Simulation summary

| Compound | Symmetry | Method | Result |
|---|---|---|---|
| LiLaSi$_{2}$S$_{6}$ | C2 | r²SCAN | formation energy -1.26 eV/atom |
| MnSnO$_{4}$ | Pnc2 | r2SCAN+rVV10 | density 6.32 g/cm³; cohesive energy 4.99 eV/atom |